Computed values

According to r2SCAN, the Shockley partial with its Burgers vector at 30° to the dislocation line in gallium(III) arsenide (GaAs) in F-43m, No. 216 (Burgers vector 1/6⟨112⟩, line along ⟨110⟩, glide plane (111), core structure: glide set, with its core atoms paired along the line, dipole array with cores 19 Å apart) (remark: the same calculation in HSE06 missed its lab check) has a HOMO position above bulk Ev, both cores considered, bulk bandgap 0.96 eV of 0.10 eV and a lowest empty electronic level of the two cores, referenced to the bulk Ev (Eg,bulk = 0.96 eV) of 0.88 eV.